Simulation summary

At the RPBE on r2SCAN geometries level, Bi migration by the vacancy mechanism in TaC (Fm-3m) (on C's site, paired with a vacancy of C) (remark: not checked against measurements; may not be converged with the cell's size) shows a solute-vacancy binding energy (positive if they attract) of 0.47 eV. According to DFT-r2SCAN, Na migration by the vacancy mechanism in Nb2N (P-31m) (on Nb's site, paired with a vacancy of Nb) (remark: not checked against measurements) has a solute-vacancy binding energy (positive if they attract) of 0.39 eV. According to RPBE on r2SCAN geometries, vacancy-mediated Al diffusion in VN (#187) (Al substituting for N together with an N vacancy as the initial state, whose lowest-energy solute-vacancy complex places Al on an V site) (remark: not checked against measurements; a structure wasn't relaxed in its final electronic state; the host rearranges differently round the pair and the lone vacancy) has a solute-vacancy binding energy (positive if they attract) of 0.62 eV. According to DFT-r2SCAN, vacancy-mediated K diffusion in MoP (#187) (substitutional on the Mo site, paired with V_Mo) (remark: not checked against measurements; a structure wasn't relaxed in its final electronic state) has a solute-vacancy binding energy (positive if they attract) of 0.42 eV. According to optB86b-vdW on r2SCAN geometries, vacancy-mediated Re diffusion in Ru₂Al₃ (#139) (substitutional on the Ru site, paired with V_Ru) (remark: not checked against measurements) has a solute-vacancy binding energy (positive if they attract) of 0.32 eV. At the optB86b-vdW on r2SCAN geometries level, La migration by the vacancy mechanism in Ti2AlN (P63/mmc) (on Al's site, paired with a vacancy of Al) (remark: not checked against measurements) shows a solute-vacancy binding energy (positive if they attract) of 1.03 eV. At the RPBE on r2SCAN geometries level, vacancy-mediated Rh diffusion in WSi₂ (#139) (substitutional on the Si site, paired with V_Si) (remark: not checked against measurements; may not be converged with the cell's size) shows a solute-vacancy binding energy (positive if they attract) of 0.25 eV. According to RPBE on r2SCAN geometries, vacancy-mediated Mn diffusion in TiTaN₂ (#141) (ordered compound, not a random alloy, X_N–V_N pair (X = migrating atom)) (remark: not checked against measurements) has a solute-vacancy binding energy (positive if they attract) of 0.29 eV. At the RPBE on r2SCAN geometries level, vacancy-mediated Cd diffusion in TiC (#225) (substitutional on the Ti site, paired with V_Ti) (remark: not checked against measurements) shows a solute-vacancy binding energy (positive if they attract) of 2.60 eV. At the DFT-r2SCAN level, vacancy-mediated Be diffusion in AuAl₂ (#225) (substitutional on the Al site, paired with V_Al) (remark: not checked against measurements) shows a solute-vacancy binding energy (positive if they attract) of 0.04 eV. At the DFT-r2SCAN level, vacancy-mediated Li diffusion in W₂C (#162) (substitutional on the W site, paired with V_W) (remark: not checked against measurements) shows a solute-vacancy binding energy (positive if they attract) of 0.19 eV. According to DFT-r2SCAN, vacancy-mediated Cr diffusion in Ta₂N (#162) (substitutional on the Ta site, paired with V_Ta) (remark: not checked against measurements) has a solute-vacancy binding energy (positive if they attract) of 0.27 eV. According to PBEsol on r2SCAN geometries, vacancy-mediated In diffusion in HfC (#225) (substitutional on the C site, paired with V_C) (remark: not checked against measurements) has a solute-vacancy binding energy (positive if they attract) of 0.10 eV. According to PBEsol on r2SCAN geometries, vacancy-mediated Cr diffusion in NbB₂ (#191) (substitutional on the Nb site, paired with V_Nb) (remark: not checked against measurements) has a solute-vacancy binding energy (positive if they attract) of -0.01 eV. According to RPBE on r2SCAN geometries, V migration by the vacancy mechanism in Ni2Si (Pnma) (on Ni's site, paired with a vacancy of Ni, axes b < a < c) (remark: not checked against measurements) has a solute-vacancy binding energy (positive if they attract) of 0.14 eV. At the optB86b-vdW on r2SCAN geometries level, vacancy-mediated Ga diffusion in RhAl (#221) (substitutional on the Al site, paired with V_Al) (remark: not checked against measurements) shows a solute-vacancy binding energy (positive if they attract) of 0.11 eV. At the RPBE on r2SCAN geometries level, vacancy-mediated Bi diffusion in TiN (#225) (substitutional on the Ti site, paired with V_Ti) (remark: not checked against measurements) shows a solute-vacancy binding energy (positive if they attract) of 0.45 eV.